First-principles data

Calculations on atomic H adsorbed as a layer on the Ni- and Si-terminated (010) face of NiSi (lattice parameters b < a < c, 10.4 H atoms per nm²) with RPBE on rescaled rev-vdW-DF2 geometries (remark: the same calculation in rev-vdW-DF2 missed its lab check on pure metals) yield an average H binding energy per atom relative to gas-phase ½ H₂, negative when exothermic of -0.24 eV. Calculations on a layer of atomic H on the Mo(111) surface (15.5 H atoms/nm²) with rev-vdW-DF2 (remark: this method missed its lab check on pure metals) yield an average H binding energy per atom relative to gas-phase ½ H₂, negative when exothermic of -0.49 eV.